With RPBE ΔSCF on r2SCAN+rVV10 geometries, we obtain for an I atom (in I3Ti; bonded to Ti, and to Ir of the surface; one of 2 alike) of reacted TiI4 (split into I3Ti (on Ir and O) and I (on Ir)) on Ir(111), with a quarter layer of O in fcc hollows (2×2) (coverage 0.98 per nm²) (remark: not checked against measurements; other products may be lower) a core-level I 3d5/2 binding-energy shift (relative to I bonded to Ti in gaseous titanium tetraiodide, after adding the adsorbate-free surface's work function) of -1.58 eV.
Calculations on the transition state of the gas-phase protolysis Sc(Me-amd)Cp2 + HCl → ScCp2Cl + HMe-amd (singlet path, step 2 of 2; HMe-amd: N,N'-dimethylacetamidine, Me-amd: N,N'-dimethylacetamidinate) with ωB97X-D3(BJ) yield a magnitude of the imaginary frequency of 64 cm-1 and a total Hirshfeld charge on the first reactant's atoms of 0.43 e.
With DFT (r2SCAN), we obtain for an O atom (bonded to 1 Ga and 3 Zn at 1.88 to 2.13 Å) in amorphous oxide with a metal composition of In:Ga:Zn = 1:1:2 (defect-free, melt-quenched sample 8) (remark: such values missed their lab check; a learned potential made the glass) a quadrupole coupling C_Q of ¹⁷O of -2.06 MHz and a field-gradient asymmetry η of 0.43.
With hybrid DFT (HSE06), we obtain for H interstitial near the o-HfO2(100)/a-SiO2 interface (1.5 Å into the amorphous SiO2 from interface 2, bonded to 1 O at charge +1, bonded to 1 Hf + 1 Si at charge -1, Fermi level at the VBM of orthorhombic HfO2, against H2 molecules) (remark: one site in one model; its depth differs with its charge; not checked against measurements) a formation energy (charge -1) of 4.64 eV.
With r2SCAN molecular dynamics, we obtain for the recoil ejection of Cl from the surface of reconstructed OH-terminated amorphous InGaZnO4 after addition of HCl at 1.7 per nm² (one trajectory with 5.369 eV imparted along the outward normal to the topmost atom, Cl, held to the surface by 1 Cl-Ga bond, 1.16 nm² surface cell at 0 K) (remark: a learned potential made the glass) a greatest force pulling the Cl back of 2.36 eV/Å, a rise of the Cl at the greatest force of 0.76 Å, an angle of its flight from the normal (as the Cl comes clear) of 23 degrees, a kinetic energy of its lateral motion (as the Cl comes clear) of 0.14 eV, a kinetic energy of the slab (as the Cl comes clear) of 0.12 eV and a largest displacement in the slab (as the Cl comes clear) of 1.04 Å.
Calculations on a Be-for-Al substitution in alpha-Al2O3 (R-3c) (spin magnetic moments of 2 and 1 μB in charge states +1 and 0, respectively) with DFT (r2SCAN) (remark: such energies were too low in their lab check) yield a vertical emission energy if radiative (electron capture at charge +1) of 6.14 eV and a vertical photoionization energy (hole release from charge +1) of 1.01 eV.
Calculations on the removal of one surface atom as GeBr(g) on mixed H/Br-terminated Ge(110), made from the one-H-per-top-Ge-atom surface by replacing 8.8 H per nm² with Br (1.36 nm² surface cell) with HSE06//r2SCAN+rVV10 (remark: not checked against measurements; a rebuilt layer, which a real surface needn't reach; an upper bound) yield a removal energy (at the easiest site found, with any ligands taken from the surface) of 3.64 eV.
With hybrid DFT (HSE06), we obtain for an Er-for-Pb substitution in tetragonal TiPbO3 a distance from the Er atom to its nearest neighbour, O (charge +1) of 2.32 Å, a displacement of the Er atom from the lattice site (charge +1) of 0.15 Å, a distance from the Er atom to its nearest neighbour, O (charge 0) of 2.31 Å and a displacement of the Er atom from the lattice site (charge 0) of 0.18 Å.
Calculations on the reaction Al(N(CH3)2)3* → Al(N(CH3)2)2* + N(CH3)2* on Al-terminated RuAl(100) precovered with 1.9 dmbd per nm² (1.61 nm² cell, dmbd: 2,3-dimethylbutadiene) with rev-vdW-DF2 (remark: this method missed its lab check on clean surfaces' barriers; the layer rearranges into a higher form than its reference, and a lower one may exist) yield an activation barrier from the adsorbed reactant of 1.48 eV and an energy of the transition state relative to the gas-phase reactant of 0.77 eV.
With DFT (r2SCAN), we obtain for an O atom (bonded to 2 Ga and 1 Zn; 2.96 Å from the defect) at an O vacancy with one H 2.8 Å away (charge -1; as H on metal; the missing O was bonded to 1 Ga and 2 Zn; the metals nearest to the vacant site are Zn at 1.5 Å, Ga at 1.6 Å, Zn at 1.9 Å, Zn at 3.2 Å and Zn at 3.5 Å) in amorphous Ga-Zn-O with Ga:Zn = 1:5 (remark: such values missed their lab check; a learned potential made the glass; metals trap two of the electrons, and in HSE06 such forms are almost never as stable as charge +1) a quadrupole coupling C_Q of ¹⁷O of 5.33 MHz and a field-gradient asymmetry η of 0.32.
With PBE0-D3(BJ)//ωB97X-D3(BJ), we obtain for the reactant complex of the gas-phase protolysis Ta(CH3O)2(OH)3 + H2O → Ta(CH3O)(OH)4 + CH3OH (singlet) (remark: not checked against measurements) an enthalpy at 298 K relative to the separated reactants of -36.7 kJ/mol.
Calculations on Ar segregant at the Al-terminated Mo(110)/α-Al2O3(0001) coincidence interface (area per solute 0.77 nm², supercell with 11:4 surface cells, rotation angle 7.1°, in-plane strains in Al2O3 of 2.4% and -3.9%) with DFT (r2SCAN) (remark: this method missed its lab check; an idealized interface, with no sites tried inside the Al2O3; the cell's two interfaces act on each other across the thin layer; a lower, rearranged form isn't counted) yield a Rice-Wang change in the work of separation per solute atom (negative if embrittling) (solute on the Mo fracture surface) of -4.40 eV and a change in the work of separation per area (solute on the Mo fracture surface) of -0.91 J/m².
Calculations on Al on the Si site at the coincidence interface between tetragonal MoSi2(110) and N-terminated TiN(111) (area per solute 0.71 nm², supercell with 4:9 surface cells, rotation angle 0.1°, in-plane strains in TiN of 0.9% and 0.6%) with RPBE (remark: not checked against measurements; an idealized interface, with no sites tried inside the TiN) yield a segregation energy from a substitutional site in bulk MoSi2 (negative if bound) (most stable site) of -0.66 eV.
With LDA on r2SCAN+rVV10 geometries, we obtain for (001)-oriented polar orthorhombic Hf0.5Zr0.5O2 (space group Pca2_1) between short-circuited (110)-oriented chromium electrodes (8 cation layers thick, ordered alloy, bcc Cr strained to match the film, abrupt interfaces, single domain, polarization referenced to cubic fluorite) (remark: the same calculation in r2SCAN+rVV10 missed its lab check; the electrode is strained by up to 5.4%; includes any change in the interface's bonding) a change in the electron barrier on polarization switching (pointing away from the electrode minus toward it) of -0.28 eV.
Calculations on Ga/Lu co-substituted wurtzite AlN with cation-site fractions of 12.5% Ga and 12.5% Lu (cell relaxed to zero stress, single Al36Ga6Lu6N48 SQS, all units switched together via the layered hexagonal phase) with r2SCAN+rVV10 yield a mean travel of the anions relative to the cations of 1.182 Å and an effective charge of an anion over its travel of -2.98 e.
Calculations on Al(hfac)(CH3) adsorbed on Al/Cu-terminated θ-CuAl2(101) (hfac: hexafluoroacetylacetonate) with RPBE//rev-vdW-DF2 (remark: the same calculation in rev-vdW-DF2 missed its lab check) yield a formation energy (against Al(s), CH4(g), H2O(g), HF(g) and H2(g)) of 10.22 eV.
With DFT (r2SCAN), we obtain for an O atom (bonded to 2 In, 1 Ga and 1 Zn at 1.86 to 2.23 Å) in amorphous oxide with a metal composition of In:Ga:Zn = 3:2:1 (defect-free, melt-quenched sample 4) (remark: such values missed their lab check; a learned potential made the glass) a quadrupole coupling C_Q of ¹⁷O of -2.06 MHz and a field-gradient asymmetry η of 0.76.
With rev-vdW-DF2//r2SCAN+rVV10, we obtain for the reaction Cl* + H* → HCl(g) (recombinative desorption) at the two atoms of one dimer (Ga-Cl and P-H) on GaP(001) in its 2×4 mixed-dimer structure, otherwise bare (2.36 nm² supercell) (remark: not checked against measurements) a reaction energy (to the separated products) of 1.52 eV.
With r2SCAN+rVV10, we obtain for one B atom on free-standing monolayer H-phase MoS2 with a single S → O substitution in the upper S layer (at the penetration transition state) (remark: bonds of the sheet break open) a height above the sheet's mid-plane of -0.03 Å, a Bader charge of B of 0.96 e, a magnetic moment in the PAW sphere of B of 0.02 μB, a shortest distance from the guest B to the sheet's O of 1.40 Å, a shortest distance from the guest B to the sheet's S of 1.88 Å and a shortest distance from the guest B to the sheet's Mo of 2.00 Å.
With PBE0-D3(BJ) on r2SCAN+rVV10 geometries, we obtain for the reaction Hf-N + H2 → Hf-H + H-N of one molecule with one Hf-N bond in amorphous Hf2Si2O5N2 (at one 2.01 Å bond picked for a low transition state, with the attacked Hf bonded to 3 O and 2 N, and the leaving N to 4 Hf at angles of 96°, 103° and 151° to the bond) (remark: the same calculation in r2SCAN+rVV10 missed its lab check on reaction energies; a learned potential made the glass; other bonds change too; the search is unsure in glasses with a metal; the attacked bond doesn't fully break) a reaction energy (from the free gas and the empty glass, negative if favourable) of -0.43 eV.
With hybrid DFT (HSE06), we obtain for the Pd interstitial in A-type La2O3 (minimum-energy geometry along the jump path) (remark: a rival form or path lies close; not checked against measurements) a lowest principal value of the elastic dipole (positive if it expands the crystal) (charge 0) of 13.2 eV, a middle principal value of the elastic dipole (positive if it expands the crystal) (charge 0) of 14.5 eV and a highest principal value of the elastic dipole (positive if it expands the crystal) (charge 0) of 26.3 eV.
Calculations on one In adatom at the A step of Cu(111), the step with a square microfacet with transition-state theory on RPBE with r2SCAN+rVV10's prefactor (remark: the same calculation in r2SCAN+rVV10 missed its lab check on barriers) yield a rate per path of descending the step by a hop (25 °C) of 2.3e+08 s⁻¹, a rate per path of descending the step by a hop (100 °C) of 1.2e+09 s⁻¹, a rate per path of descending the step by a hop (250 °C) of 7.8e+09 s⁻¹ and a rate per path of descending the step by a hop (400 °C) of 2.2e+10 s⁻¹.
Calculations on polar orthorhombic (Pca21) ZrO2 (clamped to the polar phase's (101) plane at -2% biaxial strain, in its own lowest orientation) with DFT (LDA) (remark: not checked against measurements) yield a computed band gap of 3.89 eV.
Calculations on an Ag-for-Ti substitution in rutile (TiO2) (charge -2, spin 1/2, about C2h symmetry, nucleus: Ag with 6 O at 2.10 to 2.30 Å, part of the defect and with the most spin) with r2SCAN on HSE06 geometries yield a net spin on the atom (in its Voronoi cell) of 0.470 electrons.
With RPBE on r2SCAN geometries, we obtain for vacancy-mediated migration of Sc in Al3Ru2 (I4/mmm) (on the Ru sublattice, in a pair with one Ru vacancy) (remark: not checked against measurements; a structure wasn't relaxed in its final electronic state; an upper bound; activation energies built on it missed their lab check) a migration barrier (within the (001) plane) of 2.85 eV, a upper bound on the migration barrier (in all three dimensions) of 8.15 eV and a top of the highest hop in which the guest moves (above the lowest guest-vacancy pair) of 2.30 eV.
Calculations on the reaction ZrF4(g) + 7/2 [AlI3]2(g) + 21/2 H2(g) → ZrAl3(s) + 4 AlF(g) + 21 HI(g) with optB88-vdW//rev-vdW-DF2 (remark: this method missed its lab check, putting depositions too far uphill) yield an electronic reaction energy of 28.41 eV, a reaction free energy with each gas at 1 bar (200 °C) of 20.31 eV, a reaction free energy with each gas at 1 bar (300 °C) of 18.80 eV and a reaction free energy with each gas at 1 bar (400 °C) of 17.33 eV.
With r2SCAN+rVV10 with HSE06 band edges, we obtain for a B-for-Se substitution in cristobalite-like GeSe2 (I-42d) (remark: a further charge may be stable) a highest stable charge of 0.00 e.
Calculations on a pair made of a Nb-for-Sn substitution and an In-for-Sn substitution in cassiterite (SnO2) (charge +1, spin 1/2, about Cs symmetry, nucleus: In with 6 O at 2.09 to 2.28 Å, part of the defect, 2.28 Å from the atom with the most spin) with DD-PBE0 on HSE06 geometries yield a quadrupole coupling eQVzz/h of ¹¹⁵In of 223 MHz and a net spin on the atom (in its Voronoi cell) of -0.005 electrons.
Calculations on interstitial O near the interface of amorphous La2O3 on amorphous SiO2 (4.8 Å into the amorphous SiO2 from interface 2, bonded to 1 O + 1 Si at charge 0, bonded to 2 Si at charge -2) with TASK (remark: one site in one model; one charge is only metastable; includes a wider rearrangement of the stack; the defect moves or rebonds away from this site; not converged with the cell's size; its depth differs with its charge; the same calculation in HSE06 missed its lab check) yield a transition level above valence band of amorphous La2O3 (0/-2) of -0.14 eV and a transition level above valence band of amorphous La2O3 (-1/-2) of -1.25 eV.
Calculations on the vanadium interstitial in IrSi (Pnma) with DFT (r2SCAN) (remark: not checked against measurements) yield a solution energy (against bulk V) of 1.54 eV.
With r2SCAN+rVV10, we obtain for the band of the antisymmetric N-H stretch of NH2 bonded to Si (the lower in wavenumber of 2 such; one mode per cell) at the reacting site after the step N-H* + SiMe3(NMe2) → N-SiMe3* + HNMe2 on amorphous Si3N4 with 4.3 NH2 and 4.3 NH per nm² (1.2 nm² cell) (remark: such values missed their lab check in r2SCAN+rVV10; one small patch, and a learned potential made the glass; the product may have lower forms) a harmonic wavenumber of 3551 cm-1, an anharmonic wavenumber (Morse estimate) of 3393 cm-1 and a harmonic wavenumber with D in place of H of 2614 cm-1.
Calculations on the reaction Si-N + HCl → Si-Cl + H-N of one molecule with one Si-N bond in hydrogenated amorphous silicon carbonitride (SiCN:H) with 21% H (modelled as Si46N32C26H28) (at one 1.71 Å bond picked for a low transition state and as typical, with the attacked Si bonded to 1 H and 3 N, and the leaving N to 1 H and 2 Si at angles of 92° and 131° to the bond) with transition-state theory on r2SCAN+rVV10 (remark: not checked against measurements; the glass is a bond-switching model; the highest of 2 saddles; the attacked bond doesn't fully break; no tunnelling or back reaction) yield a log10 of the prefactor in s⁻¹ (including the zero-point term, 25 °C) of 13.0, a log10 of the prefactor in s⁻¹ (including the zero-point term, 400 °C) of 12.7 and a log10 of the prefactor in s⁻¹ (including the zero-point term, 900 °C) of 12.6.